First-principles data

## bare Ru(0001), surface Ru atom (bonded to H and 9 Ru; level with the adsorbate-free surface's top heavy atom) beside reacted Hf(MeCp)2Me(OMe) (split into C13H17HfO (on Ru) and CH3 (on Ru)), coverage 0.63 per nm²
PBEsol ΔSCF on r²SCAN+rVV10 geometries results
remark: its lab check passed, but had no case like this; other products may be lower
core-level Ru 3d5/2 binding energy (from the Fermi level, calibrated to one measured line): 279.71 eV
core-level Ru 3d5/2 binding-energy shift (relative to the substrate's own line): -0.28 eV

## pristine RuAl(110), surface Ru atom (bonded to H, 6 Al and 4 Ru; 0.1 Å above the adsorbate-free surface's top heavy atom) beside reacted SiH2(NMe2)2 (split into C4H12N2Si (on Al and Ru) and 2 × H (on Ru)), coverage 1.00 per nm²
r²SCAN ΔSCF on r²SCAN+rVV10 geometries results
remark: its lab check passed, but had no case like this; its calibration, in a metal, may not carry over; other products may be lower
core-level Ru 3d5/2 binding energy (from the Fermi level, calibrated to one measured line): 278.60 eV